film of Fm-3m PbTe(100) on Fd-3m Si(111) / r2SCAN+rVV10 / shortest distance across 2.58 Å
film of Fm-3m Cu(111) on Pbcm CaNb2O4(011) / r2SCAN+rVV10 / shortest distance across 2.00 Å / interface dipole 1.61 eV
film of Pnnm NiSb2(010) on P-1 Nb2Se9(010) / r2SCAN+rVV10 / shortest distance across 2.32 Å / interface dipole -0.422 eV
P4/mmm TaRu(101) on Fm-3m KF(100), fit 2 / r2SCAN+rVV10 / shortest distance across 2.10 Å / interface dipole 4.10 eV
Pm-3m VTc(100) on Ia-3 AgSbF6(100) / r2SCAN+rVV10 / shortest distance across 1.82 Å / interface dipole -1.27 eV
film of Pm-3m HoRh(110) on I41/amd Mg2NF(101) / r2SCAN+rVV10 / shortest distance across 2.26 Å / interface dipole 1.22 eV
film of Pnnm CuSe2(010) on R-3m RbSmS2(10-14) / r2SCAN+rVV10 / shortest distance across 3.00 Å / interface dipole 0.808 eV
P4/mmm CoPt(101) on Pbcm PbO(100) / r2SCAN+rVV10 / shortest distance across 2.73 Å / interface dipole 1.53 eV
C2/m NbTe2(20-1) on F-43m ZnS(100) / r2SCAN+rVV10 / shortest distance across 2.91 Å / interface dipole -0.320 eV
film of P-3m1 TiSe2(0001) on Fm-3m Fe3Si(111) / r2SCAN+rVV10 / shortest distance across 2.29 Å
film of P63/mmc MoS2(0001) on P41212 SiO2(101) / r2SCAN+rVV10 / shortest distance across 1.61 Å / interface dipole -1.94 eV
film of Fm-3m Cu(100) on Pmn21 Cu2MgSiS4(010) / r2SCAN+rVV10 / shortest distance across 2.30 Å / interface dipole 0.136 eV